DFT-r2SCAN gives Nb11Os (space group Immm) an atomic volume of 18 Å³/atom.
r2SCAN+rVV10 gives CoTiGe (space group P-62m) (under uniaxial strain of -2.4% in the [11-20] direction) an atomic volume of 13 Å³/atom.